Zn2Cu9Y3 in Immm by DFT-r2SCAN -> mean Y Bader volume 15.2 Å³, mean Cu Bader volume 16.1 Å³, mean Zn Bader volume 15.1 Å³
Co2CaC2 in I4/mmm by DFT-r2SCAN -> mean Ca Bader volume 12.5 Å³, mean Co Bader volume 9.5 Å³, mean C Bader volume 12.5 Å³
Zr2MgF10 in C2/c by DFT-r2SCAN -> mean Mg Bader volume 4.8 Å³, mean Zr Bader volume 9.7 Å³, mean F Bader volume 14.8 Å³
PdSc6As2Se3 in C2/m by DFT-r2SCAN -> mean Sc Bader volume 11.3 Å³, mean Pd Bader volume 29.8 Å³, mean As Bader volume 29.7 Å³, mean Se Bader volume 29.5 Å³
AmP3O9 in C2221 by DFT-r2SCAN -> mean Am Bader volume 17.4 Å³, mean P Bader volume 2.9 Å³, mean O Bader volume 16.2 Å³
Mg4Rh7Sb6 in Im-3m by DFT-r2SCAN -> mean Mg Bader volume 6.2 Å³, mean Rh Bader volume 20.5 Å³, mean Sb Bader volume 23.2 Å³
SiTe in C2 by r2SCAN+rVV10 -> mean Si Bader volume 17.8 Å³, mean Te Bader volume 43.9 Å³
BiAgP2S6 in P-1 by r2SCAN+rVV10 -> mean Ag Bader volume 20.6 Å³, mean Bi Bader volume 21.8 Å³, mean P Bader volume 10.8 Å³, mean S Bader volume 25.9 Å³
BiPt8Ca3 in R3m by DFT-r2SCAN -> mean Ca Bader volume 12.6 Å³, mean Pt Bader volume 20.7 Å³, mean Bi Bader volume 22.4 Å³
Ga2MnHf in Pnma by DFT-r2SCAN -> mean Hf Bader volume 15.4 Å³, mean Mn Bader volume 13.4 Å³, mean Ga Bader volume 17.9 Å³
PtCuIn4 in P4/mmm by DFT-r2SCAN -> mean Pt Bader volume 25.4 Å³, mean Cu Bader volume 17.2 Å³, mean In Bader volume 21.4 Å³
CoLiRbCl4 in P21/m by r2SCAN+U+rVV10 -> mean Rb Bader volume 28.0 Å³, mean Li Bader volume 3.8 Å³, mean Co Bader volume 12.6 Å³, mean Cl Bader volume 32.2 Å³
Ga3Pt2Sc2Ge in Cm by DFT-r2SCAN -> mean Sc Bader volume 11.3 Å³, mean Pt Bader volume 23.7 Å³, mean Ga Bader volume 15.6 Å³, mean Ge Bader volume 17.8 Å³
C7H6N2O3 in P21/c by r2SCAN+rVV10 -> mean C Bader volume 9.8 Å³, mean H Bader volume 5.3 Å³, mean O Bader volume 16.6 Å³, mean N Bader volume 10.6 Å³
SrCu2BSe4 in I-42m by DFT-r2SCAN -> mean Sr Bader volume 18.2 Å³, mean Cu Bader volume 15.3 Å³, mean B Bader volume 6.4 Å³, mean Se Bader volume 26.9 Å³
GaZn3Mg4Ba2 in P-4m2 by DFT-r2SCAN -> mean Ba Bader volume 30.1 Å³, mean Mg Bader volume 10.9 Å³, mean Zn Bader volume 40.4 Å³, mean Ga Bader volume 38.1 Å³
RbNaLiAs in R3m by r2SCAN+rVV10 -> mean Rb Bader volume 37.0 Å³, mean Na Bader volume 12.8 Å³, mean Li Bader volume 4.6 Å³, mean As Bader volume 65.2 Å³
Al6PdCa2 in P-3m1 by DFT-r2SCAN -> mean Ca Bader volume 14.1 Å³, mean Pd Bader volume 31.5 Å³, mean Al Bader volume 19.5 Å³
Mg14FeGa in Amm2 by DFT-r2SCAN -> mean Mg Bader volume 13.9 Å³, mean Fe Bader volume 49.6 Å³, mean Ga Bader volume 44.0 Å³
W2V3Fe3Li4O16 in P1 by r2SCAN+U -> mean Li Bader volume 3.1 Å³, mean Fe Bader volume 8.9 Å³, mean V Bader volume 7.9 Å³, mean W Bader volume 8.8 Å³, mean O Bader volume 13.4 Å³
FeRh9Pt2 in P4/mmm by DFT-r2SCAN -> mean Fe Bader volume 9.9 Å³, mean Rh Bader volume 14.0 Å³, mean Pt Bader volume 15.7 Å³
InPd2Hf2Sb in I-42d by DFT-r2SCAN -> mean Hf Bader volume 15.7 Å³, mean Pd Bader volume 23.0 Å³, mean In Bader volume 22.9 Å³, mean Sb Bader volume 26.4 Å³
AuPd5Sc2 in Pbam by DFT-r2SCAN -> mean Sc Bader volume 9.9 Å³, mean Pd Bader volume 17.6 Å³, mean Au Bader volume 19.8 Å³
NiRhCu3 in Cc by DFT-r2SCAN -> mean Ni Bader volume 11.1 Å³, mean Rh Bader volume 14.8 Å³, mean Cu Bader volume 11.1 Å³
ThCsBS4 in P21/m by r2SCAN+rVV10 -> mean Cs Bader volume 36.5 Å³, mean Th Bader volume 20.1 Å³, mean B Bader volume 3.8 Å³, mean S Bader volume 27.9 Å³
NbSrGe3 in P63/mmc by DFT-r2SCAN -> mean Sr Bader volume 18.0 Å³, mean Nb Bader volume 16.5 Å³, mean Ge Bader volume 23.9 Å³
LiMnSb in P4/nmm by DFT-r2SCAN -> mean Li Bader volume 4.1 Å³, mean Mn Bader volume 16.8 Å³, mean Sb Bader volume 46.8 Å³
C13H4O2S5 in P-1 by r2SCAN+rVV10 -> mean C Bader volume 9.7 Å³, mean H Bader volume 6.3 Å³, mean O Bader volume 17.1 Å³, mean S Bader volume 24.9 Å³
SiO2 in C222 by DFT-r2SCAN -> mean Si Bader volume 2.7 Å³, mean O Bader volume 18.7 Å³
PdMgCsCl6 in C2 by r2SCAN+rVV10 -> mean Cs Bader volume 38.5 Å³, mean Mg Bader volume 5.4 Å³, mean Pd Bader volume 14.0 Å³, mean Cl Bader volume 30.7 Å³
Au2SrF8 in Pnnm by DFT-r2SCAN -> mean Sr Bader volume 17.0 Å³, mean Au Bader volume 18.7 Å³, mean F Bader volume 15.6 Å³
FeCa4N4 in Ibca by DFT-r2SCAN -> mean Ca Bader volume 12.5 Å³, mean Fe Bader volume 12.2 Å³, mean N Bader volume 17.4 Å³